Computed values

Cd6SSe5 (space group Cm), neutral Cd vacancy (site 5 of 6), 24-atom cell, from the pure elements; PBE+D3(BJ) (remark: doubtful: it includes the strain energy of another functional's geometry); E<sub>f</sub> 3.60 eV
VSSe (space group #186), sheet, number of layers: 3; PBE+D3(BJ); density of states N(E) averaged over approximately E<sub>F</sub> ± 0.2 eV 0.804 states/eV per atom
TiMo<sub>3</sub>S<sub>4</sub>Te<sub>4</sub> (space group #156), V<sub>Mo</sub> (q = 0) (next to 3 S and 3 Te), 36-atom simulation cell, with respect to the elemental phases; GGA-PBE (remark: doubtful: it includes the strain energy of another functional's geometry); E<sub>f</sub> 3.51 eV
MoAl2 (space group Cmmm), (010) surface, 18.2 Å film; GGA-PBE; mean nearest-neighbor separation 2.636 Å; film thickness t from the outermost nuclear positions 16.57 Å; minimum distance between any two atoms 2.542 Å